Q: What does HSEsol give for a neutral vanadium vacancy defect in Nb₃VRu₄ (P4/mmm) (32-atom cell)?
A: The DOS within ~0.4 eV of EF is 0.638 states/eV per atom.

Q: What does DFT-r2SCAN give for NiAl₂O₄ (I4₁/amd) (remark: doubtful: the run may have ended in a false, metastable or unconverged electronic or spin state)?
A: The DOS within ~0.4 eV of EF is 0.328 states/eV per atom.